DFT results

[PET-OMat-S (machine-learned potential)] La5P4S (#71): shear modulus (VRH average) = 41.35 GPa, E_VRH = 104.0 GPa, Poisson's ratio νH in the Hill approximation = 0.258, longitudinal wave velocity of the polycrystalline aggregate = 4.944 km/s, S-wave velocity of the polycrystalline material = 2.823 km/s, Debye temperature from elastic constants = 310.5 K
[rVV10] As2Sb2Te3 (#166): shear modulus (VRH average) = 22.83 GPa, E_VRH = 57.75 GPa, single-crystal elastic constant C11 = 79.47 GPa, single-crystal elastic constant C12 = 27.29 GPa, single-crystal elastic constant C13 = 27.85 GPa, single-crystal elastic constant C33 = 51.16 GPa
[PBEsol] Ta2Pt2AlIn (#115): shear modulus (VRH average) = 78.39 GPa, E_VRH = 205.9 GPa, single-crystal elastic constant C11 = 296.7 GPa, single-crystal elastic constant C12 = 112.6 GPa, single-crystal elastic constant C13 = 142.2 GPa
[PET-MAD-S 1.6 (machine-learned potential)] Cs3H2F (#139): shear modulus (VRH average) = 8.49 GPa, E_VRH = 20.74 GPa, ΔE (vs. Cmcm phase) = 1.59 meV/atom, Poisson's ratio νH in the Hill approximation = 0.221, longitudinal wave velocity of the polycrystalline aggregate = 2.476 km/s, S-wave velocity of the polycrystalline material = 1.481 km/s
[EAM (force field)] FeNi2 (#164): shear modulus (VRH average) = 63.41 GPa, E_VRH = 167.4 GPa, single-crystal elastic constant C11 = 281.2 GPa, single-crystal elastic constant C12 = 108.4 GPa, single-crystal elastic constant C13 = 76.33 GPa, single-crystal elastic constant C33 = 307.6 GPa
[SevenNet-0 (machine-learned potential)] TaRhCoZn (#119): shear modulus (VRH average) = 28.50 GPa, E_VRH = 81.41 GPa, single-crystal elastic constant C11 = 222.4 GPa, single-crystal elastic constant C12 = 161.0 GPa, single-crystal elastic constant C13 = 179.8 GPa, single-crystal elastic constant C33 = 215.2 GPa
[r2SCAN] In5GaP3Sb3 (P3m1): shear modulus (VRH average) = 27.86 GPa, E_VRH = 71.47 GPa, single-crystal elastic constant C11 = 95.81 GPa, single-crystal elastic constant C12 = 36.58 GPa, single-crystal elastic constant C13 = 29.59 GPa, single-crystal elastic constant C33 = 110.3 GPa
[MACE-MPA-0+D3(BJ) (machine-learned potential)] KLiTeBr4Cl2 (#5): shear modulus (VRH average) = 5.85 GPa, E_VRH = 15.65 GPa, Poisson's ratio νH in the Hill approximation = 0.339, longitudinal wave velocity of the polycrystalline aggregate = 2.688 km/s, S-wave velocity of the polycrystalline material = 1.328 km/s, Debye temperature from elastic constants = 140.7 K
[PET-OMat-S (machine-learned potential)] GeSi7C2 (#44): shear modulus (VRH average) = 69.86 GPa, E_VRH = 172.5 GPa, Poisson's ratio νH in the Hill approximation = 0.234, Vickers hardness HV from an empirical formula = 10.55 GPa, longitudinal wave velocity of the polycrystalline aggregate = 8.112 km/s, S-wave velocity of the polycrystalline material = 4.778 km/s
[r2SCAN] SnSi5 (#155), keeping the GeSi5 lattice: shear modulus (VRH average) = 59.19 GPa, E_VRH = 151.1 GPa, single-crystal elastic constant C11 = 202.3 GPa, single-crystal elastic constant C12 = 74.23 GPa, single-crystal elastic constant C13 = 53.94 GPa
[SevenNet-0 (machine-learned potential)] Pd2Ni12CuAg (#65): shear modulus (VRH average) = 51.41 GPa, E_VRH = 141.0 GPa, Poisson's ratio νH in the Hill approximation = 0.371, longitudinal wave velocity of the polycrystalline aggregate = 5.153 km/s, S-wave velocity of the polycrystalline material = 2.332 km/s, Debye temperature from elastic constants = 342.4 K
[SevenNet-l3i5 (machine-learned potential)] MgHg3S2Se2 (#160), keeping the MgCd3S2Se2 lattice: shear modulus (VRH average) = 13.46 GPa, E_VRH = 37.05 GPa, single-crystal elastic constant C11 = 70.87 GPa, single-crystal elastic constant C12 = 40.92 GPa, single-crystal elastic constant C13 = 36.98 GPa, single-crystal elastic constant C33 = 80.10 GPa
[PET-MAD-S 1.6 (machine-learned potential)] BaGeF (R-3m): shear modulus (VRH average) = 32.24 GPa, E_VRH = 80.21 GPa, Poisson's ratio νH in the Hill approximation = 0.244, longitudinal wave velocity of the polycrystalline aggregate = 4.228 km/s, S-wave velocity of the polycrystalline material = 2.461 km/s, Debye temperature from elastic constants = 282.6 K
[PBEsol] Ag2ZnSiSe2Te2 (#5): shear modulus (VRH average) = 17.06 GPa, E_VRH = 46.30 GPa, Poisson's ratio νH in the Hill approximation = 0.357, longitudinal wave velocity of the polycrystalline aggregate = 3.656 km/s, S-wave velocity of the polycrystalline material = 1.724 km/s
[SevenNet-0 (machine-learned potential)] IrCo3Si8 (#65): shear modulus (VRH average) = 14.91 GPa, E_VRH = 43.41 GPa, Poisson's ratio νH in the Hill approximation = 0.455, longitudinal wave velocity of the polycrystalline aggregate = 5.498 km/s, S-wave velocity of the polycrystalline material = 1.573 km/s, Debye temperature from elastic constants = 223.6 K
[EAM (force field)] Co2PtAl3 (#156) (remark: doubtful: it relaxed to a cell whose proportions differ from the given one's by over 8%): shear modulus (VRH average) = 42.00 GPa, E_VRH = 110.9 GPa, single-crystal elastic constant C11 = 199.4 GPa, single-crystal elastic constant C12 = 98.49 GPa, single-crystal elastic constant C13 = 68.24 GPa, single-crystal elastic constant C33 = 112.6 GPa
[MACE-MPA-0 (machine-learned potential)] Fe2Pd3Pt2Ni (#25): shear modulus (VRH average) = 75.15 GPa, E_VRH = 200.4 GPa, Poisson's ratio νH in the Hill approximation = 0.334, longitudinal wave velocity of the polycrystalline aggregate = 4.843 km/s, S-wave velocity of the polycrystalline material = 2.420 km/s, Debye temperature from elastic constants = 333.6 K
[PBEsol] Ba4AsO6 (R-3c): shear modulus (VRH average) = 36.98 GPa, E_VRH = 95.81 GPa, single-crystal elastic constant C11 = 127.0 GPa, single-crystal elastic constant C12 = 55.57 GPa, single-crystal elastic constant C13 = 42.39 GPa, single-crystal elastic constant C33 = 170.9 GPa
[PET-OMat-S (machine-learned potential)] SmAuO3 (#221): shear modulus (VRH average) = 17.08 GPa, E_VRH = 49.28 GPa, single-crystal elastic constant C11 = 251.2 GPa, single-crystal elastic constant C12 = 90.60 GPa, single-crystal elastic constant C44 = 0.90 GPa, Poisson's ratio νH in the Hill approximation = 0.443
[PET-OMAD-S (machine-learned potential)] In5PAs3Sb (#44): shear modulus (VRH average) = 23.95 GPa, E_VRH = 62.38 GPa, Poisson's ratio νH in the Hill approximation = 0.302, Vickers hardness HV from an empirical formula = 3.616 GPa, longitudinal wave velocity of the polycrystalline aggregate = 3.929 km/s, S-wave velocity of the polycrystalline material = 2.091 km/s
[LDA] alpha-SnSe (#62): shear modulus (VRH average) = 22.86 GPa, E_VRH = 57.78 GPa, Poisson's ratio νH in the Hill approximation = 0.264 [observed: shear modulus = 9.7 GPa (ultrasonic pulse echo), Young's modulus = 39 GPa (α), Poisson's ratio = 0.22 (α)]
[PET-OMAD-S (machine-learned potential)] Hf2AlN (#160): shear modulus (VRH average) = 86.54 GPa, E_VRH = 217.2 GPa, single-crystal elastic constant C11 = 258.4 GPa, single-crystal elastic constant C12 = 83.36 GPa, single-crystal elastic constant C13 = 97.69 GPa, single-crystal elastic constant C33 = 254.7 GPa
[SevenNet-l3i5 (machine-learned potential)] Ag2Cu5 (#166): shear modulus (VRH average) = 33.52 GPa, E_VRH = 92.28 GPa, ΔE (vs. I4/mmm phase) = 45.62 meV/atom, Poisson's ratio νH in the Hill approximation = 0.377, longitudinal wave velocity of the polycrystalline aggregate = 4.287 km/s, S-wave velocity of the polycrystalline material = 1.908 km/s
[PET-OMat-S (machine-learned potential)] Cd2Be5S7 (R3m): shear modulus (VRH average) = 40.04 GPa, E_VRH = 101.8 GPa, single-crystal elastic constant C11 = 120.1 GPa, single-crystal elastic constant C12 = 43.26 GPa, single-crystal elastic constant C13 = 41.64 GPa, single-crystal elastic constant C33 = 184.9 GPa
[MACE-MPA-0 (machine-learned potential)] PtCoSn (#12): shear modulus (VRH average) = 46.97 GPa, E_VRH = 128.6 GPa, Poisson's ratio νH in the Hill approximation = 0.368, longitudinal wave velocity of the polycrystalline aggregate = 4.140 km/s, S-wave velocity of the polycrystalline material = 1.889 km/s, Debye temperature from elastic constants = 253.3 K
[SevenNet-l3i5 (machine-learned potential)] YTiPd6 (#25): shear modulus (VRH average) = 35.86 GPa, E_VRH = 99.55 GPa, Poisson's ratio νH in the Hill approximation = 0.388, longitudinal wave velocity of the polycrystalline aggregate = 4.503 km/s, S-wave velocity of the polycrystalline material = 1.927 km/s, Debye temperature from elastic constants = 253.8 K
[HSE06] CaH2 (P4/nmm): shear modulus (VRH average) = 32.09 GPa, E_VRH = 77.66 GPa, Poisson's ratio νH in the Hill approximation = 0.210, longitudinal wave velocity of the polycrystalline aggregate = 6.761 km/s, S-wave velocity of the polycrystalline material = 4.097 km/s, Debye temperature from elastic constants = 585.8 K
[PET-OMAD-S+D3(BJ) (machine-learned potential)] LiCd2InSe4 (#121): shear modulus (VRH average) = 13.42 GPa, E_VRH = 36.58 GPa, single-crystal elastic constant C11 = 54.01 GPa, single-crystal elastic constant C12 = 38.61 GPa, single-crystal elastic constant C13 = 39.90 GPa, single-crystal elastic constant C33 = 56.52 GPa
[PET-OMAD-S (machine-learned potential)] BaCa3Mg4P4H4 (#107): shear modulus (VRH average) = 27.24 GPa, E_VRH = 67.39 GPa, single-crystal elastic constant C11 = 93.34 GPa, single-crystal elastic constant C12 = 32.04 GPa, single-crystal elastic constant C13 = 29.65 GPa, single-crystal elastic constant C33 = 43.70 GPa
[SevenNet-0 (machine-learned potential)] V3NbFe2 (#123) (remark: doubtful: it relaxed to a cell whose proportions differ from the given one's by over 8%): shear modulus (VRH average) = 25.70 GPa, E_VRH = 73.67 GPa, single-crystal elastic constant C11 = 229.2 GPa, single-crystal elastic constant C12 = 182.2 GPa, single-crystal elastic constant C13 = 169.1 GPa, single-crystal elastic constant C33 = 187.4 GPa
[MACE-MPA-0 (machine-learned potential)] Ru4Pd4Ni (#139): shear modulus (VRH average) = 95.07 GPa, E_VRH = 245.0 GPa, single-crystal elastic constant C11 = 321.9 GPa, single-crystal elastic constant C12 = 93.92 GPa, single-crystal elastic constant C13 = 152.6 GPa, single-crystal elastic constant C33 = 301.0 GPa
[PET-OMat-S (machine-learned potential)] Ru4IrCu3Al8 (#38): shear modulus (VRH average) = 87.09 GPa, E_VRH = 222.0 GPa, Poisson's ratio νH in the Hill approximation = 0.275, longitudinal wave velocity of the polycrystalline aggregate = 6.029 km/s, S-wave velocity of the polycrystalline material = 3.360 km/s, Debye temperature from elastic constants = 467.8 K